Q: What does PBEsol on HSE06 geometries give for the zinc–iron complex (Zn_Si–Fe_i) in diamond cubic Si (Fd-3m) (charge 0, spin 2, about Cs symmetry, nucleus: Si with 4 Si at 2.34 to 2.36 Å, 4.81 Å from the atom with the most spin, mean of 2 alike)?
A: The N↑ − N↓ in the atom's Voronoi cell is 0.041 electrons.

Task: estimate the PBEsol on HSE06 geometries result for interstitial lithium (Li_i) in monoclinic HfO2 (P21/c) (charge 0, spin 1/2, about C1 symmetry, nucleus: Hf with 7 O at 2.05 to 2.26 Å, 5.62 Å from the atom with the most spin) (remark: this charge is never the stable one).
Answer: N↑ − N↓ in the atom's Voronoi cell 0.014 electrons

Task: estimate the DD-PBE0 on HSE06 geometries result for the arsenic–nitrogen complex (AsSi–NC) in 4H-SiC (P63mc) (4H polytype, charge +1, spin 1/2, on the hexagonal site of C and the quasi-cubic site of Si, about Cs symmetry, nucleus: Si with 4 C at 1.88 Å, 3.03 Å from the atom with the most spin).
Answer: N↑ − N↓ in the atom's Voronoi cell 0.022 electrons